Crystal & System & Method & Remark & Result \\
\hline
non-crystalline In-Ga oxide of metal composition In:Ga = 1:1 & O atom (bonded to 1 In and 2 Ga; 3.18 Å from the defect) at an O vacancy (charge +2; the missing O was bonded to 1 In and 2 Ga; nearest metals Ga at 1.8 Å, Ga at 2.3 Å, In at 2.5 Å, In at 3.1 Å and In at 3.4 Å) & LAK on r2SCAN geometries & such values missed their lab check; a learned potential made the glass & quadrupole coupling C_Q of ¹⁷O -4.31 MHz \\
amorphous In-Ga-Zn oxide (In:Ga:Zn = 1:3:2) & Ga atom (neighbours O at 1.86, 1.87 and 1.89 Å; H at 1.53 Å; nearest metal Zn at 2.86 Å; 1.53 Å from the defect) at an O vacancy holding one H (charge -1; as H on metal; the missing O was bonded to 2 Ga and 1 Zn; nearest metals Ga at 1.6 Å, Zn at 1.7 Å, Ga at 1.9 Å, Ga at 2.9 Å and Zn at 3.4 Å) & HSE06 on r2SCAN geometries & such values missed their lab check; a learned potential made the glass; it may ionize in a larger cell; metals trap two of the electrons, and in HSE06 such forms are almost never as stable as charge +1 & quadrupole coupling C_Q of ⁷¹Ga -32.8 MHz; field-gradient asymmetry η 0.52 \\